[r²SCAN] Sc6Ni18Ge11 [Immm]: mean Bader basin volume (Sc) = 10.3 Å³, mean Bader basin volume (Ni) = 12.9 Å³, mean Bader basin volume (Ge) = 15.1 Å³
[r²SCAN+rVV10] Tl2ScP2S7 [C2]: mean Bader basin volume (Tl) = 31.9 Å³, mean Bader basin volume (Sc) = 10.7 Å³, mean Bader basin volume (P) = 10.0 Å³, mean Bader basin volume (S) = 27.7 Å³
[r²SCAN+rVV10] Cs2PbCeSe4 [P2/m]: mean Bader basin volume (Cs) = 38.6 Å³, mean Bader basin volume (Pb) = 26.4 Å³, mean Bader basin volume (Ce) = 20.2 Å³, mean Bader basin volume (Se) = 37.6 Å³
[r²SCAN] Li4SnSiO6 [C2]: mean Bader basin volume (Li) = 2.9 Å³, mean Bader basin volume (Sn) = 9.6 Å³, mean Bader basin volume (Si) = 2.6 Å³, mean Bader basin volume (O) = 13.6 Å³